DFT results

Task: estimate the revTPSS result for a substitutional antimony impurity at the selenium site in ordered MgS₀.₅Se₀.₅ (P-4m2) (on 1 of 8 sublattice sites).
Answer: net spin magnetization integrated over the cell 1 Bohr magnetons and maximum local spin moment 0.271 Bohr magnetons

Task: estimate the DFT-PBEsol result for a neutral manganese-site vacancy in FeMnP₂ (Pmn2₁) (calculated in a cell of 32 atoms).
Answer: density of states within about 0.4 eV of the Fermi energy 0.666 states/eV per atom, spin polarization P close to the Fermi level -22.20 %, net spin magnetization integrated over the cell 6.118 Bohr magnetons and maximum local spin moment 0.804 Bohr magnetons